Simulation summary

Formula  Space group  Case  Functional  Remark  Result
amorphous In-Ga-Zn-O (In:Ga:Zn = 1:1:2)  -  O atom (bonded to 2 In and 2 Zn; 3.78 Å from the defect) at interstitial H (charge -1; as a hydroxyl; nearest metals Zn at 2.5 Å, Zn at 2.6 Å, Ga at 2.9 Å, In at 3.4 Å and Ga at 3.5 Å)  r²SCAN  not checked against measurements; a learned potential made the glass; metals trap two of the electrons, and in HSE06 such forms are almost never as stable as charge +1; without the cell's charged background, about 0.2 eV higher per unit of positive charge; with the core hole its sign may differ  O 1s XPS binding energy shift (initial-state approximation) referenced to the mean of all O sites in the defect-free film 0.34 eV; O 1s binding energy shift in the initial-state approximation, relative to the same atom without the defect 0.25 eV
the reactant complex of the gas-phase ligand exchange MoO2Cl2 + Al(N(CH3)2)3 → MoO2(N(CH3)2)Cl + Al(N(CH3)2)2Cl  -  singlet  ωB97X-D3(BJ)  -  scissile Mo–Cl bond distance 2.32 Å; molybdenum-chlorine bond order from Mayer analysis for the bond that the reaction breaks 1.01; scissile Al–N bond distance 1.98 Å; aluminum-nitrogen bond order from Mayer analysis for the bond that the reaction breaks 0.54; d(Mo–N) for the bond formed by the reaction 2.16 Å; bond order (Mayer) of the Mo–N bond formed on going from reactants to products 0.65
reaction Ru(C6H6)(chd)* → Ru(cyclo[CCHCHCHCHCH])(chd)* + H* on Ru/Si-terminated CsCl-type RuSi(110)  -  chd: 1,3-cyclohexadiene  optB88-vdW//rev-vdW-DF2  the same calculation in rev-vdW-DF2 missed its lab check; the barrier may be too low, as DFT didn't follow the whole path  barrier height from the adsorbed reactant to the transition state 0.52 eV; transition-state energy relative to the gas-phase reactant -0.39 eV
clean TiN (100) facet  -  reaction MoO2Cl2 → MoO2Cl* + Cl* at a full inhibitor layer of pyridine (bound by pyridine → C5H4N* + ½ H2; 4.5 per nm²), 1.78 nm² supercell  optB88-vdW//r2SCAN+rVV10  not checked against measurements  adsorbed-product state energy with respect to the isolated reactants -1.53 eV
α-cristobalite SiO2(101) with 4.9 single silanols per nm²  -  C atom (in C7H15N2, which has no bond to the surface; bonded to 3 H and N; one of 2 alike) of reacted N,N'-dimethyl-2,4-pentanediimine (enamine) (turned into C7H15N2 (with H from the slab, with no bond to the surface)), coverage 0.61 per nm²  r2SCAN ΔSCF on r2SCAN+rVV10 geometries  its lab check passed, but had no case like this; other products may be lower  C 1s core-level binding energy (CLBE, from the surface's pre-adsorption vacuum level, aligned to one measured peak) 291.75 eV
gaseous Fe(iPr-amd)  -  name: (N,N'-diisopropylacetamidinato)iron  binary-encounter-Bethe (BEB) theory on Hartree-Fock orbitals with an ωB97M-V threshold  not checked against measurements; Hartree-Fock's electronic state may differ from DFT's; a ground state's spin is unsure  total electron ionization cross section at 8 eV 0.769 Å²; total electron ionization cross section at 10 eV 1.59 Å²; total electron ionization cross section at 12 eV 2.40 Å²; total electron ionization cross section at 15 eV 4.47 Å²; total electron ionization cross section at 20 eV 9.89 Å²; total electron ionization cross section at 30 eV 18.2 Å²
CsCl-type RuAl(110) / L12 Al3Sc(111) junction  -  from bottom to top, interface supercell of 12:5 surface cells, strain no more than 1.6%, close-packed rows 19° off those of the crystal before  r²SCAN  an idealized interface  interlayer spacing (between the lower RuAl and the upper Al3Sc) 2.28 Å; shortest Al-Al distance (between the lower RuAl and the upper Al3Sc) 2.60 Å; d_min(Al–Sc) between the lower RuAl and the upper Al3Sc 2.71 Å; d_min(Ru–Al) between the lower RuAl and the upper Al3Sc 2.38 Å; d_min(Ru–Sc) between the lower RuAl and the upper Al3Sc 2.50 Å
a-HfO2 (F coverage: 6.7 nm⁻²)  -  reaction BuSH → SBu* + H* (by S-H scission; BuSH = butanethiol), 1.19 nm² supercell, gas pressure 10 Pa  transition-state theory on optB88-vdW//r2SCAN+rVV10  r2SCAN+rVV10 missed its lab check on sticking probabilities; includes a rearrangement of the surface; one patch of a glass that a learned potential made; the slab has a lower form; with estimated vibrations  lg(k/s⁻¹) for the reaction starting from the adsorbed state, 250 °C 3.9
Nb(110) with a terrace F density of 0.8 per nm²  -  etch step *NbOF + *F → NbOF2(g) (the Nb is an adatom, and takes F from the terrace), 1.23 nm² surface cell  r2SCAN+rVV10  -  Nb-F separation at the saddle point (bond formed in the reaction) 2.69 Å; length of the shortest of 3 scissile Nb-F bonds in the transition-state geometry 2.30 Å; length of the longest of 3 scissile Nb-F bonds in the transition-state geometry 4.70 Å; lower bound for the TS imaginary mode (magnitude) 79 cm-1
(0001) face of wurtzite-structure ZnO after hydroxylation, carrying 5.6 OH bridges per nm²  -  Zn atom (in HOZn; bonded to O, and to 2 O of the surface) of the adsorbed product of the step O-ZnEt* + H2O → O-Zn(OH)* + C2H6 (earlier: ZnEt2 binds at O-H and loses Et as C2H6), 0.92 nm⁻² coverage  r2SCAN ΔSCF on r2SCAN+rVV10 geometries  its lab check passed, but had no case like this; the slab has an unscreened polarization field; the slab's own field lowers the top's lines by roughly 0.2 eV against the substrate's; the product may have lower forms  zinc 2p3/2 core-electron binding energy shift (ΔCEBE) from the same level in the substrate 0.98 eV; Zn 2p3/2 initial-state shift vs. the substrate line 0.87 eV
first intermediate in the aqueous cleavage of the Ta-O bond of TaO(OH)2-OTaO(OH)2 (a cluster model of Ta2O5) by two HF  -  3 further explicit waters, etchant at 1 mol/L, its parts already together, a path on which the metal first binds the new group; at this point: with the bond whole and a new group other than water on the metal  B3LYP-D4/C-PCM  -  Ta–O distance to the leaving group 1.956 Å; Ta–F bond distance (new bond) 1.967 Å; angle between the newly formed bond and the leaving-group bond 88 deg
dissociation of adsorbed CH3C(CH2)CHC(CH3)CH2O into adsorbed CH3C(CH)CHC(CH3)CH2O and H on Ru(10-11)  -  -  RPBE//rev-vdW-DF2  not checked against measurements  ΔE_rxn (species adsorbed separately) -0.45 eV
the gas-phase dissociative ionization e⁻ + Al(GeH3)Cl2 → Al(GeH3)Cl⁺ + Cl + 2 e⁻  -  -  PBE0-D3(BJ)//ωB97X-D3(BJ)  not checked against measurements  thermochemical threshold E_th(0 K) 11.73 eV
YPd2Si2  I4/mmm  r2SCAN structure  LAK  -  average Fermi velocity 7.21 ×10⁵ m/s
ionizing electron–Ta(SH)2 collision in the gas phase that yields the Ta(SH) cation, a neutral SH fragment and 2 free electrons  -  -  CCSD(T)//ωB97X-D3(BJ)  not checked against measurements; a ground state's spin is unsure  thermochemical threshold E_th(0 K) 11.21 eV
one Pd atom on free-standing monolayer 1T-PtSe2 with one Se vacancy in the upper face  -  -  rev-vdW-DF2 on r2SCAN+rVV10 geometries  the same calculation in r2SCAN+rVV10 missed its lab check  binding energy at the global-minimum site with respect to the free atom, positive if bound 4.32 eV; penetration transition-state energy vs. free atom -1.33 eV; relative energy of the deepest site (zero: adatom on pristine sheet) -1.89 eV; ΔE_TS for passing through the sheet (ref. adatom on pristine sheet) 1.11 eV